Calculations on ordered AuGaS₀.₅Se₁.₅ (space group #156) with LDA yield a ΔE_f of -0.17 eV atom⁻¹.

Calculations on IrCoGeSi (space group #4) (uniaxial strain ε = +2% along [001]) with PBEsol yield an elastic strain energy of 1.290 meV per atom and a uniaxial stress (+ tensile, − compressive) of 1.617 GPa.

With PBEsol, we obtain for ordered Hf₀.₂₅Zr₀.₂₅Ti₀.₅O₂ (space group #25) (at p = 7.5 GPa) a largest Hf–ligand distance in the first coordination shell of 2.008 Å and a dilatation ΔV/V of -3.704 %.

With LDA, we obtain for ordered Cd₀.₅Mg₀.₅Se₀.₅Te₀.₅ (space group #123) a volume of 23.5 Å^3/atom.